First-principles data

With r2SCAN, we obtain for N4 Sc1 Ti4 [C2/c] an enthalpy of formation of -1.84 eV/atom.
Calculations on NbS2Cl2 [C2/m] with r2SCAN+D4 yield an enthalpy of formation of -1.28 eV/atom.
Calculations on H2 O6 Sc2 Se1 Y2 [R-3m] with vdW-DF-cx yield an enthalpy of formation of -2.85 eV/atom.
With r2SCAN, we obtain for C6 Ta2 Y2 Zr3 [R-3m] an enthalpy of formation of -0.79 eV/atom.
Calculations on Ce4 La12 O1 Te31 [Cm] with r2SCAN yield an enthalpy of formation of -1.62 eV/atom.
With r2SCAN+rVV10, we obtain for magnesium molybdate [R-3] an enthalpy of formation of -2.43 eV/atom. In the lab, MgMoO4 (C2/m) shows a formation enthalpy of -329.9 kcal/mol, or -2.384 eV/atom (298 K).
Calculations on ordered AlAs$_{0.5}$P$_{0.5}$ [Pmc2$_1$] with r2SCAN yield an enthalpy of formation of -0.68 eV/atom.
Calculations on Mn1 Mo1 O6 Te1 [P2$_1$2$_1$2] with r2SCAN+U+rVV10 yield an enthalpy of formation of -1.74 eV/atom.
Calculations on LiMg2Pt [Fm-3m] with r2SCAN yield an enthalpy of formation of -0.65 eV/atom.
With r2SCAN, we obtain for Pd3Cd [P63/mmc] an enthalpy of formation of -0.28 eV/atom.
With r2SCAN+rVV10, we obtain for B1 Cl12 Li1 Zr6 [R-3] an enthalpy of formation of -1.99 eV/atom.
With r2SCAN, we obtain for C1 Nb1 Sn1 Ta1 [P-3m1] an enthalpy of formation of -0.41 eV/atom.
With r2SCAN+rVV10, we obtain for LuScSb2 [I41/amd] an enthalpy of formation of -1.16 eV/atom.
With r2SCAN, we obtain for As1 O4 Ta1 [P2$_1$/c] an enthalpy of formation of -2.30 eV/atom.
Calculations on C5 Mn10 Zn2 [C2/m] with r2SCAN yield an enthalpy of formation of -0.05 eV/atom.
With r2SCAN, we obtain for La1 Rb1 Te3 Zn1 [C2/m] an enthalpy of formation of -1.35 eV/atom.
With HSE06, we obtain for O22 Ta7 Y3 [P312] an enthalpy of formation of -3.18 eV/atom.
Calculations on B6 Fe1 V1 [Pmn2$_1$] with r2SCAN yield an enthalpy of formation of -0.33 eV/atom.
Calculations on silver antimonate [Pn-3] with r2SCAN yield an enthalpy of formation of -1.10 eV/atom.
Calculations on As1 K3 Se3 W1 [Pnma] with r2SCANh yield an enthalpy of formation of -0.93 eV/atom.
With r2SCAN, we obtain for Ca16 Ni1 S15 [Im-3m] an enthalpy of formation of -2.27 eV/atom.
With r2SCAN+U, we obtain for Al1 Ni1 O7 Tb3 [P6$_3$] an enthalpy of formation of -3.35 eV/atom.
With optB86b-vdW, we obtain for Bi2Ge3Te6 [R3m] an enthalpy of formation of -0.12 eV/atom. Experimentally, Bi2Ge3Te6 (R-3m) has a formation enthalpy of -234 kJ/mol.
With r2SCAN, we obtain for As2 Cs1 Pd2 [C2/m] an enthalpy of formation of -0.57 eV/atom.